Calculated properties

According to rev-vdW-DF2, the band of the twist of CH2 bonded to C and Mo (mixed with the rock of CH3 bonded to C; one mode per cell) at the reacting site after the step O-MoCl4* + BEt3 → O-MoEtCl3* + BEt2Cl (earlier: MoCl5 binds at O-H and loses Cl as HCl) on (101)-oriented alpha-cristobalite SiO$_{2}$ with 4.9 Q3 Si-OH surface sites per nm² (1.6 nm² cell) (remark: not checked against measurements; the product may have lower forms) has an infrared intensity per cell for polarization perpendicular to the surface of 0.6 km/mol.